| Crystal | Space group | Theory | Remark | net magnetization [μB/atom] |
|---|---|---|---|---|
| monoclinic Tl₃UF₇ | Cm | r2SCAN+rVV10 | the magnetic order is undecided | 0.2 |
| orthorhombic SrSn | Cmcm | r2SCAN+rVV10 | - | 0.0 |
| orthorhombic Nd₃Ni₄Si₄ | Immm | DFT (r2SCAN) | 4f moments left out | 0.0 |
| triclinic SrMgZr₇O₁₆ | P1 | DFT-LDA | - | 0.0 |